DFT results

With DFT (LDA), we obtain for Cu2InGaO4 (P2/m) (-3% uniaxial strain along [100], other dimensions held) (remark: doubtful) a hole effective mass m_h* harmonically averaged over directions of 1.024 m_e.